Simulation summary

Calculations on the (0 0 1) facet of tetragonal cesium perrhenate [I4$_1$/amd] (d$_{slab}$ = 14.7 Å) with PBEsol yield a theoretical E$_g$ of 4.04 eV. Calculations on the (10-10) surface of Ca2Cu3Zn [P63/mmc] (9.2 Å film) with MACE-MPA-0 (machine-learned potential) yield a surface formation energy of 0.60 J m⁻². Calculations on the (1 1 0) facet of orthorhombic SrAuAg [Pnma] (d$_{slab}$ = 6.0 Å) with r2SCAN+SOC (remark: doubtful: it includes the strain energy of another functional's geometry) yield a surface formation energy of 0.85 J m⁻². Calculations on neutral sulfur on the selenium site in tetragonal Pb$_7$S$_5$Se$_2$ [I4/mmm] (28 atoms per supercell) with HSE06 yield a theoretical widest DOS gap near the Fermi level E$_F$ of 0.860 eV and a theoretical HOMO-LUMO energy gap ΔE$_{HL}$ of 0.860 eV. With r2SCAN+D3(BJ)-ATM, we obtain for the (0 0 1) facet of orthorhombic Ti$_3$SiC [Pnma] (d$_{slab}$ = 11.8 Å) a surface formation energy of 2.77 J m⁻². With HSEsol, we obtain for orthorhombic Y$_4$BS$_3$ [Cmmm] a speed of sound (shear waves, polycrystal) of 3.799 km/s and a Debye temperature from elastic wave velocities of 458.7 K. With r²SCAN, we obtain for trigonal TlCdAsBr$_6$ [P312] a harmonic average of the effective mass of holes over crystal directions of 1.413 m0. With PBEsol, we obtain for a neutral nitrogen vacancy defect (site 1 of 2) in tetragonal La$_3$Si$_2$N$_3$O$_4$ [I$\bar{4}$m2] (48 atoms per supercell) (remark: doubtful) a theoretical widest DOS gap near the Fermi level E$_F$ of 0.312 eV. Calculations on the (101) surface of Ta4CoP [P4/mcc] (5.7 Å film) with HSEsol yield a theoretical E$_g$ of 0.00 eV. Calculations on boron replacing silicon (6-fold site) in benitoite-type BaSi$_4$O$_9$ (1 in every 8 substituted) with DD-RSH-CAM yield a theoretical HOMO-LUMO energy gap ΔE$_{HL}$ of 5.449 eV, a total magnetic moment per cell of 1 μ_B and a largest single-site spin moment (m$_{max}$) of 0.725 μ_B. Calculations on monoclinic Mg$_6$Sn$_5$Bi [C2/m] with HSE12 yield a DOS near E$_F$ (about ±0.4 eV) of 0.343 states/eV per atom. With HSE06, we obtain for the (001) surface of CrRu3 [Pmmn] (9.2 Å film) (remark: doubtful: it includes the strain energy of another functional's geometry) a surface formation energy of 2.73 J m⁻². Calculations on gallium replacing platinum (next to 6 S) in trigonal Sn$_2$Pt$_2$S$_5$Se$_3$ [P3m1] (1 in every 6 substituted) with rev-vdW-DF2 yield a ΔE$_{sub}$ of -0.31 eV. Calculations on rhombohedral BaGdO$_3$ [R$\bar{3}$c] with PBEsol (remark: without LO-TO splitting) yield a highest Γ-point phonon frequency of 565 1/cm. Calculations on silver replacing aluminum (next to 3 C) in rhombohedral Al$_8$C$_3$N$_4$ [R$\bar{3}$m] (1 in every 24 substituted) with PET-OMAD-S (machine-learned potential) yield a ΔE$_{sub}$ of 4.88 eV. Calculations on the (1 1 0) facet of tetragonal InSn [I4$_1$/amd] (d$_{slab}$ = 3.4 Å) with r²SCAN yield a surface formation energy of 0.48 J m⁻². Calculations on the (0 0 1) facet of monoclinic Ta$_2$NbMo$_8$ [C2/m] (d$_{slab}$ = 13.7 Å) with PBEsol yield a surface formation energy of 3.57 J m⁻². With r²SCAN, we obtain for the (0 1 0) facet of orthorhombic K$_2$CuNbSe$_4$ [Fddd] (d$_{slab}$ = 16.7 Å) a theoretical direct gap E$_g$,dir of 1.463 eV. Calculations on tetragonal Nb$_4$Ir$_4$Ga$_2$BiSb [I$\bar{4}$] with r²SCAN yield a harmonic average of the effective mass of holes over crystal directions of 0.459 m0 and a mixing energy relative to Nb$_2$Ir$_2$GaBi and Nb$_2$Ir$_2$GaSb in the I$\bar{4}$2d structure of 1.620 meV per atom. With r²SCAN, we obtain for the (0 1 0) facet of orthorhombic CsBr$_3$ (cesium tribromide) [Pnma] (d$_{slab}$ = 9.8 Å) a surface formation energy of 0.08 J m⁻². With HSE06, we obtain for the (0 0 1) facet of orthorhombic Ca$_3$InN$_3$ [Cmcm] (d$_{slab}$ = 12.5 Å) a mean nearest-neighbor separation of 2.195 Å, a z$_{max}$ − z$_{min}$ of the slab's atomic positions of 10.46 Å and a shortest interatomic distance of 2.082 Å. With LDA, we obtain for chlorine replacing sulfur (site 1 of 3) in monoclinic PdNb$_2$S$_6$ [C2/m] (8.33% Cl-doped) a DOS near E$_F$ (about ±0.4 eV) of 0.230 states/eV per atom. With PET-OMat-S (machine-learned potential), we obtain for tetragonal AuGeP$_2$ [I$\bar{4}$2d] a wavenumber of the lowest-lying optical phonon at the Brillouin zone centre (negative if imaginary) of 58.63 1/cm. With r2SCAN+D3(BJ), we obtain for a nanosheet of monoclinic Ti$_2$VSn$_2$S$_{10}$ [C2/m] (2-layer) a net magnetization of 0.07 μ_B/atom.